{"compound": "D022 HfGa3", "space_group": "I4/mmm", "system": "Sn substituting for Ga (site 2 of 2), 1 in 27", "method": "TM", "remark": "doubtful: it includes the strain energy of another functional's geometry", "substitution energy [eV]": 0.10}
{"compound": "tetragonal Y4AsSe3", "space_group": "I4/mmm", "system": "S at the Se position (S_Se) (site 1 of 2), 1 in 12", "method": "PET-OMat-S (machine-learned potential)", "substitution energy [eV]": -0.39}
{"compound": "HMnCl3", "system": "Cu at the Mn position (Cu_Mn) in a sheet, 1 in 6", "method": "r2SCAN+rVV10", "remark": "not the ground state; doubtful: the cell isn't fully relaxed", "substitution energy [eV]": 2.81}
{"compound": "monoclinic Y4SbAsSe2", "space_group": "P2/m", "system": "Ge at the Sb position (Ge_Sb), 1 in 4", "method": "HSE", "substitution energy [eV]": 0.01}
{"compound": "Zr3Zn3N", "space_group": "Fd-3m", "system": "Sb substituting for Zn (12-fold site), 1 in 12", "method": "GGA-PBEsol", "substitution energy [eV]": -0.05}
{"compound": "tetragonal Y2Ir3GaSi4", "space_group": "P-4m2", "system": "Cd at the Ga position (Cd_Ga), 1 in 4", "method": "r2SCAN-L", "remark": "doubtful: it includes the strain energy of another functional's geometry", "substitution energy [eV]": 0.61}
{"compound": "BaMoO3", "space_group": "P63/mmc", "system": "Bi substituting for Mo, 1 in 8", "method": "PET-MAD-S 1.6 (machine-learned potential)", "substitution energy [eV]": 3.40}
{"compound": "orthorhombic ordered Cd0.75Hg0.25Se", "space_group": "Pmn21", "system": "Ga at the Hg position (Ga_Hg), 1 in 4", "method": "HSE", "remark": "doubtful: it includes the strain energy of another functional's geometry", "substitution energy [eV]": 0.19}
{"compound": "Nb2CuCS2", "space_group": "P3m1", "system": "W substituting for Nb (3-fold site), 1 in 8", "method": "r²SCAN", "substitution energy [eV]": 1.97}
{"compound": "tetragonal YRuPdSi2", "space_group": "I-4m2", "system": "Pb at the Si position (Pb_Si), 1 in 10", "method": "r²SCAN", "substitution energy [eV]": 2.53}
{"compound": "orthorhombic Mg2TiO4", "space_group": "Pbam", "system": "Nb at the Ti position (Nb_Ti), 1 in 4", "method": "r²SCAN", "substitution energy [eV]": 1.90}
{"compound": "paraelectric SbSI", "system": "P at the Sb position (P_Sb), 1 in 8", "method": "r2SCAN+D3(BJ)", "substitution energy [eV]": 0.78}
{"compound": "RbAgO2", "space_group": "C2/c", "system": "N substituting for O, 1 in 16", "method": "GGA-PBEsol", "substitution energy [eV]": 3.67}
{"compound": "tetragonal Zr3Zn4Se", "space_group": "I4/mcm", "system": "Mg at the Zn position (Mg_Zn), 1 in 16", "method": "GGA-PBEsol", "substitution energy [eV]": 0.81}
{"compound": "Zr3FeSi3", "space_group": "C2/m", "system": "Ga substituting for Si (next to 3 Fe), 1 in 18", "method": "HSE", "remark": "doubtful: it includes the strain energy of another functional's geometry", "substitution energy [eV]": 1.28}
{"compound": "monoclinic WMo3Se6Te2", "space_group": "Cm", "system": "P at the Se position (P_Se) (site 6 of 6), 1 in 12", "method": "LDA", "remark": "doubtful: it includes the strain energy of another functional's geometry", "substitution energy [eV]": 1.08}
{"compound": "rhombohedral Rb3LaCl6", "space_group": "R-3", "system": "Ba at the La position (Ba_La), 1 in 4", "method": "r²SCAN", "substitution energy [eV]": 4.06}
{"compound": "monoclinic Na2Al2SSe3", "space_group": "C2", "system": "Sn at the Al position (Sn_Al), 1 in 8", "method": "GGA-PBEsol", "substitution energy [eV]": 2.15}
{"compound": "rhombohedral YAu4Zn3", "space_group": "R-3m", "system": "Zr at the Y position (Zr_Y), 1 in 4", "method": "r2SCAN+SOC", "remark": "doubtful: it includes the strain energy of another functional's geometry", "substitution energy [eV]": 1.11}
{"compound": "rhombohedral PbB2ZrO6", "space_group": "R-3", "system": "Bi at the Pb position (Bi_Pb), 1 in 7", "method": "SevenNet-0 (machine-learned potential)", "substitution energy [eV]": 0.92}
{"compound": "high-pressure UO3", "system": "P at the O position (P_O) (site 1 of 3), 1 in 24", "method": "GGA-PBEsol", "substitution energy [eV]": 4.85}
{"compound": "Ge8SSe5Te2", "space_group": "Pm", "system": "Bi substituting for Te (site 2 of 2), 1 in 4", "method": "rVV10", "substitution energy [eV]": 1.34}
{"compound": "monoclinic AgNCO", "space_group": "P21/m", "system": "As at the O position (As_O), 1 in 8", "method": "LDA", "remark": "doubtful: it includes the strain energy of another functional's geometry", "substitution energy [eV]": 2.02}
{"compound": "tetragonal TiV5Sb2", "space_group": "P-4m2", "system": "Si at the Sb position (Si_Sb), 1 in 8", "method": "PET-OMat-S (machine-learned potential)", "substitution energy [eV]": -0.77}
{"compound": "rhombohedral Cd6S4SeTe", "space_group": "R3", "system": "In at the Cd position (In_Cd) (next to 3 S and 1 Se), 1 in 12", "method": "MACE-MPA-0+D3(BJ) (machine-learned potential)", "substitution energy [eV]": 0.48}
{"compound": "orthorhombic La2Rh3AuSb4", "space_group": "C222", "system": "Zr at the La position (Zr_La), 1 in 6", "method": "r²SCAN", "substitution energy [eV]": 2.70}
{"compound": "orthorhombic MgLa2Ir3Ge4", "space_group": "C222", "system": "Sb at the Ge position (Sb_Ge) (site 1 of 3), 1 in 12", "method": "GAM", "remark": "doubtful: it includes the strain energy of another functional's geometry", "substitution energy [eV]": 0.32}
{"compound": "monoclinic HfSe3", "space_group": "P21/m", "system": "Lu at the Hf position (Lu_Hf), 1 in 8", "method": "optB88-vdW", "remark": "doubtful: it includes the strain energy of another functional's geometry", "substitution energy [eV]": 0.13}
{"compound": "fcc RuH", "system": "Mn at the Ru position (Mn_Ru), 1 in 16", "method": "LDA", "remark": "doubtful: it includes the strain energy of another functional's geometry", "substitution energy [eV]": -0.09}
{"compound": "Cs2SrCdAs2", "space_group": "P-4m2", "system": "Ra substituting for Cs, 1 in 8", "method": "GGA-PBEsol", "substitution energy [eV]": -0.05}
{"compound": "PtPS", "space_group": "P213", "system": "Br substituting for S, 1 in 16", "method": "r2SCAN+SOC", "remark": "doubtful: it includes the strain energy of another functional's geometry", "substitution energy [eV]": 1.65}
{"compound": "ilmenite MgTiO3", "system": "Fe at the Mg position (Fe_Mg), 1 in 8", "method": "rMS-RPBEl", "remark": "doubtful: it includes the strain energy of another functional's geometry", "substitution energy [eV]": 3.88}